First-principles data

gaseous In(NH2)2, name: diamidoindium
functional: binary-encounter-Bethe (BEB) theory on Hartree-Fock orbitals with an ωB97M-V threshold
remark: this method missed its lab check
peak total electron-impact ionization cross section: 9.40 Å²

amorphous SiO_x network with stoichiometry x = 1.75 (represented by Si40O70), reaction Si-Si + NH3 → Si-NH2 + H-Si of one molecule with one Si-Si bond, product, at a typical 2.32 Å Si–Si bond, attacked Si bonded to 3 O and 1 Si, leaving Si to 2 O and 2 Si at 106°, 106° and 117° to the bond
functional: r2SCAN+rVV10
remark: the glass is a bond-switching model; other bonds change too
distance from the attacked Si to the leaving Si: 3.04 Å
distance from the attacked Si to the molecule's N: 1.74 Å
distance from the molecule's N to the transferred H: 2.33 Å
distance from the leaving Si to the transferred H: 1.50 Å

a shorted capacitor of polar (Pca21) ZrO2 (001) between W(110) electrodes, 8 cation planes thick, bcc W strained to fit the film, abrupt single-domain model, polarization counted from cubic fluorite, with 1/2 F added for each outermost cation at its top interface, polarized toward the top interface
functional: r2SCAN+rVV10
remark: the same calculation in HSE06 missed its lab check
electron barrier (interface that the polarization points away from): 1.58 eV
electron barrier (interface that the polarization points toward): 1.74 eV
hole barrier (interface that the polarization points away from): 2.83 eV
hole barrier (interface that the polarization points toward): 2.67 eV

*CoH(PF3)3 → *Co(PF3)3 + *H over Co(0001)
functional: harmonic transition-state theory on RPBE//rev-vdW-DF2
log10 of the forward rate constant in s⁻¹ (200 °C): 9.7
log10 of the forward rate constant in s⁻¹ (300 °C): 10.2
log10 of the forward rate constant in s⁻¹ (400 °C): 10.5

amorphous In-Ga-Zn-O (In:Ga:Zn = 1:2:1), O atom (bonded to 1 In, 1 Ga and 1 Zn at 1.88 to 2.15 Å), defect-free quenched configuration #7
functional: r²SCAN
remark: such values missed their lab check; a learned potential made the glass; the sign means little, as η is near 1
quadrupole coupling C_Q of ¹⁷O: 3.92 MHz
field-gradient asymmetry η: 0.99

the gas-phase abstraction Ti(CH3CH(CH3)O)4 + H → Ti(CH3CH(CH3)O)3(CH3C(CH3)O) + H2
functional: PBE0-D3(BJ)//ωB97X-D3(BJ)
remark: the same calculation in ωB97M-V missed its lab check on transition metals' reaction enthalpies
reaction enthalpy at 298 K: -57.0 kJ/mol

product complex of the gas-phase protolysis TaH2Cp2I + HI → TaHCp2I2 + H2, singlet state
functional: r2SCAN-D4//ωB97X-D3(BJ)
remark: not checked against measurements
enthalpy at 298 K relative to the separated reactants: -67.6 kJ/mol

4H-SiC (P63mc), interstitial Ag, 4H polytype, charge 0, spin 1/2, about Cs symmetry, nucleus: Si with 4 C at 1.87 to 1.90 Å and 1 Si at 2.55 Å, 2.55 Å from the atom with the most spin, mean of 2 alike
functional: r2SCAN on HSE06 geometries
remark: this charge is never the stable one; the isotropic part lacks core polarization
isotropic ²⁹Si hyperfine coupling a: -26.9 MHz
axial ²⁹Si hyperfine coupling b (A∥ = a + 2b): -0.23 MHz

silicon (100)-(2×1) with a single iodine on each dimer atom, etch step (*Si)2(*SiI)SiI + I(g) → Si-I-Si, with the radical bridging the two atoms whose bond has parted (I• breaking the Si-Si back bond), 1.18 nm² surface cell
functional: HSE06-D3(BJ)//r2SCAN+rVV10
remark: not checked against measurements; includes the strain of a crowded layer; without the halogen atom's spin-orbit coupling
adsorption energy before reaction (negative if bound): -0.55 eV

Zn-substituted perovskite SrHfO3 (1 Zn on Sr sites per 8 formula units), relaxed to zero stress, space group Pm, pseudocubic lattice a ≤ b ≤ c
functional: LDA
remark: not checked against measurements; includes local shifts around the defects
mean polar displacement of Hf along a: 0.022 Å
mean polar displacement of Hf along b: 0.000 Å
mean polar displacement of Hf along c: 0.051 Å
ionic polarization from formal charges: 14.0 μC/cm²

Si2H6 adsorbed on the Ru/Si-terminated (110) facet of RuSi with CsCl-type structure at an F precoverage of 12.3 per nm², surface cell area 0.97 nm²
functional: optB88-vdW//rev-vdW-DF2
remark: the same calculation in rev-vdW-DF2 missed its lab check on clean surfaces; the surface itself rearranges; the layer rearranges into a lower form than its reference; an adsorbed state may be short-lived; it may split as it lands; an adsorbate has partly split; the layer has a lower arrangement that the search missed; may include a further rebuilding of the surface; it binds differently on the clean surface
change in adsorption energy from the clean surface (positive if weaker): 1.95 eV

wurtzite ZnO (P63mc), Ni on Zn's site, charge 0, spin 1, about Cs symmetry, nucleus: O with 4 Zn at 1.97 to 1.98 Å, 4.97 Å from the atom with the most spin, mean of 2 alike
functional: r2SCAN on HSE06 geometries
remark: in a test radical the isotropic part was over 25% off the all-electron value
isotropic ¹⁷O hyperfine coupling a: -0.83 MHz
axial ¹⁷O hyperfine coupling b (A∥ = a + 2b): -0.29 MHz

Ni3Al (trinickel aluminide) (Pm-3m, no. 221), S_i, most stable position, S coordination: 6 Ni, S source: S2(g)
functional: PBEsol on rescaled r2SCAN geometries
remark: not checked against measurements; run without spin, though r2SCAN would give the crystal moments
solution energy (without zero-point energy): 0.01 eV
solution energy (with zero-point energy from r2SCAN): 0.08 eV

amorphous TiO2, one N2 molecule, at one cell's lowest site, centred 2.21 Å from the nearest atom of the undisturbed glass, closest contact N to O 2.34 Å, at rest
functional: r2SCAN+rVV10
remark: a learned potential made the glass
harmonic wavenumber of the guest with the glass held still (highest mode): 2460 cm-1
harmonic wavenumber of the guest with the glass held still (2nd highest mode): 370 cm-1
harmonic wavenumber of the guest with the glass held still (3rd highest mode): 280 cm-1
harmonic wavenumber of the guest with the glass held still (4th highest mode): 240 cm-1
harmonic wavenumber of the guest with the glass held still (5th highest mode): 120 cm-1
harmonic wavenumber of the guest with the glass held still (6th highest mode): 90 cm-1

the aqueous cleavage of the Si-As bond of SiF3-AsH2 (a cluster model of arsenic-doped silicon) by water, 3 further explicit waters, in pure water, associative path
functional: ωB97M-V/SMD//B3LYP-D4
remark: this method missed its lab check
Gibbs energy barrier at 25 °C (largest rise from the reactants or any minimum reached first): 55.5 kJ/mol
log10 of the Eyring rate per bond in s⁻¹ (25 °C, in pure water): 3.1

α-quartz silicon dioxide, S_O-Na_i pair, energetically preferred configuration in each charge state
functional: r²SCAN
remark: not checked against measurements
transition level above valence band (0/-1): 4.71 eV

reaction TiCpCl3(g) + 7/2 SiHCl3(g) + 6 H2(g) → TiSi2(s) + 3/2 SiCl2(g) + 5/2 C2H4(g) + 21/2 HCl(g)
functional: r2SCAN+rVV10//rev-vdW-DF2
remark: this method missed its lab check, putting depositions too far uphill
electronic reaction energy: 11.94 eV
reaction free energy with each gas at 1 bar (200 °C): 8.93 eV
reaction free energy with each gas at 1 bar (300 °C): 8.26 eV
reaction free energy with each gas at 1 bar (400 °C): 7.61 eV

polar orthorhombic (Pca21) ZrO2 with Mg on 3.12% of the cation sites, compensating vacancies on 1.56% of the O sites and uncompensated vacancies on 1.56% of the O sites, stress-free, one quasi-random Zr31MgO62 cell, uniform polarization reversal through the tetragonal structure
functional: LDA
remark: not checked against measurements
switching barrier: 35.1 meV per formula unit
energy of the reversed state relative to the start, with the dopants left in place: 15.6 meV per formula unit
spontaneous polarization (half the charge switched along c): 52.1 μC/cm²

MoP (molybdenum phosphide) (P-6m2, no. 187), interstitial Ga (Ga_i) diffusion
functional: RPBE on r2SCAN geometries
remark: not checked against measurements
migration barrier (within the (001) plane): 0.76 eV
migration barrier (in all three dimensions): 0.86 eV
solution energy at the highest saddle (against bulk Ga): 6.26 eV

amorphous In-Ga-Zn-O (In:Ga:Zn = 1:3:2), Ga atom (bonded to 4 O; 3.41 Å from the defect) at an O vacancy with one H 2.5 Å away (charge -1; as H on metal; the missing O was bonded to 2 In, 1 Ga and 1 Zn; the metals nearest to the vacant site are In at 1.8 Å, In at 1.9 Å, Ga at 2.3 Å, Zn at 2.5 Å and Zn at 3.7 Å)
functional: HSE06 on r2SCAN geometries
remark: such values missed their lab check; a learned potential made the glass; metals trap two of the electrons, and in HSE06 such forms are almost never as stable as charge +1
quadrupole coupling C_Q of ⁷¹Ga: 14.7 MHz

single Y atom adsorbed on Al(100)
functional: r2SCAN+rVV10
energy change on exchange with a surface atom: -1.126 eV

aqueous cleavage of the Ge-O bond of Ge(GeH3)3-OH (a cluster model of germanium) by OH⁻, plus 3 explicit H2O, etchant conc. 1 M, proceeding associatively
functional: ωB97M-V/C-PCM//B3LYP-D4
remark: this method missed its lab check; the change with temperature is unreliable; rough, as its top isn't a saddle
log10 of the Eyring rate per bond in s⁻¹ (80 °C, 1 mol/L of etchant): 4.7

zinc-blende CdTe (F-43m), Cd on Te's site, charge +2, atom: Te with 4 Cd at 2.77 to 2.88 Å, 4.7 Å from the defect
functional: r²SCAN
Bader charge of Te (ground state): -0.58 e
change in the Bader charge of Te (from the perfect crystal): 0.02 e

InSb (space group F-43m) doped with 4.5×10²⁰ cm⁻³ Y occupying 3.12% of the In sublattice, periodic doping, neutral charge state, lattice vectors held at pristine r2SCAN+rVV10 values, SOC off
functional: HSE06 on r2SCAN geometries
remark: not checked against measurements
mean energy of the Y d level in the conduction band (above the valence band edge): 1.83 eV
bottom of the Y d level in the conduction band (above the valence band edge): 1.83 eV
top of the Y d level in the conduction band (above the valence band edge): 1.83 eV
filling of the Y d level in the conduction band: 0.0 %
share on Y of the Y d level in the conduction band: 29 %

cuprite (dicopper oxide), Cl_O-V_Cu pair, energetically preferred configuration in each charge state
functional: r²SCAN
remark: the supercell may bias an open shell's anisotropy; not checked against measurements
slope of the formation energy with tensile biaxial strain in the (001) plane (charge -1, Fermi level at the valence band top, minimum over orientations): 12 meV/%
slope of the formation energy with tensile biaxial strain in the (001) plane (charge -1, Fermi level at the valence band top, maximum over orientations): 19 meV/%
slope of the formation energy with tensile strain under uniaxial stress along [110] (charge -1, Fermi level at the valence band top, minimum over orientations): -10 meV/%
slope of the formation energy with tensile strain under uniaxial stress along [110] (charge -1, Fermi level at the valence band top, maximum over orientations): 15 meV/%

monoclinic hafnium dioxide (P2_1/c, no. 14), Ba_Hf-W_Hf pair, charge -2, spin 1, about C1 symmetry, nucleus: Hf with 7 O at 2.06 to 2.27 Å, 3.41 Å from the atom with the most spin
functional: r2SCAN on HSE06 geometries
net spin on the atom (in its Voronoi cell): 0.004 electrons

the second transition state in the aqueous cleavage of the Mo-N bond of MoO2(OH)-NHMoO2OH (a cluster model of the oxidised surface of a nitride of Mo) by HCl, 3 further explicit waters, etchant at 1 mol/L, its parts already together, a path on which the metal first binds the new group; at this point: Mo-N breaks and H transfer
functional: ωB97M-V/SMD//B3LYP-D4
Mo-N Wiberg bond order (bond to the leaving group): 0.31
intrinsic atomic orbital charge on the central Mo: 1.77 e
intrinsic atomic orbital charge on the leaving N: -0.91 e

WC (tungsten carbide) (P-6m2, no. 187), Be diffusing by the vacancy mechanism, W-site substitutional–vacancy pair, vacancy also on the W site
functional: PBEsol on r2SCAN geometries
remark: the same calculation in r2SCAN missed its lab check; may not be converged with the cell's size
activation energy of diffusion at a fixed vacancy concentration: 2.53 eV

W (tungsten) (Im-3m, no. 229), ordered substitutional alloy with V occupying 1/16 of the W sites, uncharged W15V ordered cell, symmetry Pm-3m, pulled along [100] under uniaxial stress
functional: r²SCAN
strain energy (at 15% tensile strain): 309.3 meV/atom
strain energy (at 17.5% tensile strain): 382.8 meV/atom
strain energy (at 18.8% tensile strain): 419.0 meV/atom
strain energy (at 20% tensile strain): 454.2 meV/atom

HfZrO4 (Pc), C on O's site next to F on O's site, polar orthorhombic phase, Hf and Zr in alternate (001) planes, charge 0, spin 1/2, on the O site with 1 Hf and 2 Zr at a mean 2.11 Å and the O site with 2 Hf and 2 Zr at a mean 2.19 Å, about C1 symmetry, nucleus: F with 2 Zr at 2.20 to 2.28 Å, 1 Hf at 2.26 Å and 1 O at 2.44 Å, part of the defect, 2.82 Å from the atom with the most spin
functional: r2SCAN on HSE06 geometries
remark: this charge is never the stable one
net spin on the atom (in its Voronoi cell): 0.000 electrons

surface reaction Mo(CH2CHCHCH2)3* + O* ⟶ Mo(CH2CHCHCH2)2(CH2CHCCH2)* + OH* on the Mo(110) slab
functional: harmonic transition-state theory on optB88-vdW//rev-vdW-DF2
remark: the same calculation in rev-vdW-DF2 missed its lab check on barriers; the barrier may be far too high, as the path may not begin at the reactant's lowest pose
log10 of the forward rate constant in s⁻¹ (200 °C, per site at unit coverages): -11.9
log10 of the forward rate constant in s⁻¹ (300 °C, per site at unit coverages): -7.5
log10 of the forward rate constant in s⁻¹ (400 °C, per site at unit coverages): -4.5
log10 of the backward rate constant in s⁻¹ (300 °C, per site at unit coverages): -0.3

atomic Cl on IrSi(011), Si termination, axis convention b < a < c, precovered by 10.2 P per nm², surface cell area 1.57 nm²
functional: rev-vdW-DF2
remark: this method missed its lab check on clean surfaces; the surface itself rearranges; the layer rearranges into a higher form than its reference, and a lower one may exist; an adsorbed state may be short-lived
adsorption energy (negative if bound): -2.63 eV
change in adsorption energy from the clean surface (positive if weaker): 1.02 eV